DFT results

crystal & space group & case & method & remark & result \\
\hline
diamond cubic Si & Fd-3m & N on Si's site next to interstitial N, charge 0 & r2SCAN & such values missed their lab check; one k-point can split like atoms by about 0.3 eV; the frozen core may make Si's shifts 10 to 20% too large & Si 2p binding energy shift relative to defect-free bulk in the initial-state approximation (single atom 0.7 Å from the defect centre) 1.21 eV; average change in silicon 2p binding energy from its perfect-crystal value for 2 atoms 2.6 Å from the defect center (initial-state approximation) 0.86 eV; average change in silicon 2p binding energy from its perfect-crystal value for 2 atoms 2.9 Å from the defect center (initial-state approximation) 0.60 eV; average change in silicon 2p binding energy from its perfect-crystal value for 2 atoms 3.0 Å from the defect center (initial-state approximation) 0.12 eV; average change in silicon 2p binding energy from its perfect-crystal value for 2 atoms 3.7 Å from the defect center (initial-state approximation) 0.24 eV; average change in silicon 2p binding energy from its perfect-crystal value for 2 atoms 3.8 Å from the defect center (initial-state approximation) -0.11 eV \\
gaseous InMe2(OH) & - & name: hydroxodimethylindium & binary-encounter-Bethe (BEB) theory on Hartree-Fock orbitals with an ωB97M-V threshold & not checked against measurements & electron-impact total ionization cross section (TICS) at 70 eV 11.5 Å²; electron-impact total ionization cross section (TICS) at 100 eV 11.5 Å²; electron-impact total ionization cross section (TICS) at 200 eV 9.47 Å²; electron-impact total ionization cross section (TICS) at 500 eV 5.80 Å²; electron-impact total ionization cross section (TICS) at 1000 eV 3.59 Å² \\
M-phase (P21/c) HfO₂ (001) film with 6 layers of metal ions and vacuum on both sides & - & with 2 NH3 taken up on each face per 26 Å² cell & r²SCAN+rVV10 & not checked against measurements & mean cation Bader charge QB in cation layer 1 from the surface, averaged over the upper and lower faces 2.61 e; mean cation Bader charge QB in cation layer 2 from the surface, averaged over the upper and lower faces 2.65 e; mean cation Bader charge QB in cation layer 3 from the surface, averaged over the upper and lower faces 2.65 e \\
α-cristobalite SiO2(101) with 4.9 single silanols per nm² & - & reaction O-AlMe(OiPr)* → O-AlMe(OH)* + MeCH=CH2 (alkene elimination; following O-H* + AlMe2(OiPr) → O-AlMe(OiPr)* + CH4; the grafted Al is bonded to one O and one OH of the surface), 1.63 nm² cell & RPBE//r²SCAN+rVV10 & not checked against measurements & activation energy barrier (Ea) 1.95 eV; activation energy of the reverse reaction starting from the adsorbed products 1.23 eV \\
MeOH adsorbed on amorphous Al2O3 with 7.2 F per nm² & - & coverage 0.90 per nm², intact & rev-vdW-DF2//r²SCAN+rVV10 & not checked against measurements; one small patch, and a learned potential made the glass; the surface is metastable, as it has a lower form & energy of adsorption, negative when adsorption is favorable -1.44 eV \\
gaseous SiCpH⁻ & - & doublet, rearranged, anion of: (cyclopentadienyl)hydridosilicon & ωB97X-D3(BJ) & - & zero point energy (ZPE) 2.421 eV \\
the gas-phase dissociation ZrCl2Br2⁻ → ZrClBr2⁻ + Cl & - & - & ωB97M-V//ωB97X-D3(BJ) & not checked against measurements; a ground state's spin is unsure & E_diss at 0 K 5.16 eV \\
amorphous InGaZnO4 of low density (5.24 g/cm³) & - & O atom (bonded to 2 Ga and 1 Zn; 3.32 Å from the defect) at interstitial H (charge -1; as H on metal; nearest metals Zn at 1.8 Å, In at 1.9 Å, In at 2.8 Å, Ga at 2.8 Å and In at 3.1 Å) & LAK on r²SCAN geometries & such values missed their lab check; a learned potential made the glass; usually not the lowest form at this charge & ¹⁷O quadrupole coupling C_Q (eQV_zz/h) 4.72 MHz \\
3C-SiC & F-43m & Al on Si's site next to B on Si's site, 3C polytype, charge 0, Cs symmetry, local vibrational mode: the only one, mostly of atoms other than the defect's B, in a phonon gap & HSE06 at r²SCAN's lattice & its lab check passed, but had no case like this & harmonic frequency ω 709 cm-1 \\
two H sitting in one O vacancy of amorphous In-Ga-Zn oxide having In:Ga:Zn = 1:4:1 & - & 8 sampled sites that can trap electrons, Fermi level at the conduction band minimum & r2SCAN & a learned potential made the glass; not checked against measurements & share of sites most stable in charge state +2 88 %; share of sites most stable in charge state 0 12 % \\
EtSH adsorbed on hydroxylated monoclinic ZrO2(-111), with 4.5 bridging OH per nm² & - & coverage 0.75 per nm², intact & r²SCAN+rVV10 & at best metastable, as a reacted form is lower in r2SCAN+rVV10 & surface deformation energy 0.10 eV; energy cost of distorting the adsorbate from its free geometry to its adsorbed geometry 0.04 eV; adsorbate-slab interaction energy, excluding deformation energies -1.06 eV; adsorption energy contribution from nonlocal vdW correlation -0.32 eV \\
β-Si₃N₄(0001) surface with 6.0 NH₂/nm² and 6.0 NH/nm² & - & reaction N-H* + Ru(EtCp)2 → N-Ru(EtCp)* + EtCpH (first ligand exchange), 1.50 nm² cell & r²SCAN+rVV10 & not checked against measurements & adsorption energy before reaction (negative if bound) -0.73 eV; reaction energy from separated reactants to separated products 2.00 eV; energy of reaction from isolated reactants to isolated products, at the best site identified 1.92 eV; reaction energy from separated reactants to adsorbed products, before desorption 1.52 eV; E_des of the gaseous product 0.48 eV \\